Calculated properties

| Compound | Space group | Theory | Cell volume per atom [Å³/atom] |
|---|---|---|---|
| Ba2Sc2O5 | P4/mmm, tetragonal | SCAN+rVV10 | 15.6 |